Computed values

LiCuZr4S8 in I-4m2 was studied in DFT (PBEsol), where its N(E) within ~0.4 eV of EF equals 0.380 states/eV per atom. Within WC, a neutral P interstitial in Pd5InP in P4/mmm (28-atom cell) is found to have a N(E) within ~0.4 eV of EF of 0.390 states/eV per atom.